{"compound": "TlAgMgHgSe4", "space_group": "I-4", "method": "HSE06", "theoretical least direct gap [eV]": 0.62, "theoretical band gap with spin-orbit coupling [eV]": 0.53}
{"compound": "Hf3GaC", "space_group": "Cmcm", "method": "r2SCAN", "elongation of the equilibrium shape": 1.03, "flatness of the equilibrium shape": 1.13, "share of the equilibrium shape on its main form of face [%]": 36, "mean surface energy of the equilibrium shape [J/m²]": 2.17, "formation energy of a 5 nm particle [eV per atom]": -0.474, "sphericity of the equilibrium shape": 0.93}
{"compound": "ThFe4P2", "space_group": "P42/mnm", "system": "(201) surface", "method": "r2SCAN", "work function [eV]": 3.67}
{"compound": "BeSc2SiO6", "space_group": "P2_1/c", "method": "HSE06", "theoretical band gap [eV]": 6.53}
{"compound": "SbBO3", "space_group": "P2_1/c", "method": "r2SCAN", "bulk modulus [GPa]": 23}
{"compound": "Mg2NiPt", "space_group": "Fm-3m", "system": "(110) surface", "method": "r2SCAN", "work function [eV]": 4.12}
{"compound": "Fe4GaAs", "space_group": "P-62m", "method": "r2SCAN", "theoretical band gap [eV]": 0.00}
{"compound": "Mo4NiGe3(112) surface", "space_group": "I4/mcm", "system": "non-spin-polarized", "method": "r2SCAN", "surface energy [J/m2]": 1.90}
{"compound": "CoSbSe(110) surface", "space_group": "Pmn2_1", "method": "r2SCAN", "remark": "on (110), next to Co and Sb", "barrier to splitting gaseous H2 in r2SCAN [eV]": 0.25, "barrier to splitting adsorbed H2 in r2SCAN [eV]": 0.64, "transition-state energy for splitting H2 in r2SCAN [eV]": 0.25, "energy of H2's fragments side by side in r2SCAN [eV]": 0.15}
{"compound": "In17RuWMo2O36", "space_group": "P1", "method": "r2SCAN", "formation energy [eV/atom]": -1.83}
{"compound": "MgS", "space_group": "P4", "system": "(110) surface", "method": "r2SCAN", "surface energy [J/m2]": 0.59}
{"compound": "YCo3B2", "space_group": "P6/mmm", "system": "non-spin-polarized", "method": "r2SCAN", "density [g/cm³]": 7.45, "cohesive energy [eV/atom]": 5.50, "states at Fermi level [per eV per atom]": 0.55}